First-principles data

praseodymium iridium silicide (PrIrSi<sub>3</sub>) (I4mm)
functional: GGA-PBE
ρ<sub>calc</sub>: 7.67 g/cm^3
electronic density of states at the Fermi level N(E<sub>F</sub>): 0.31 per eV per atom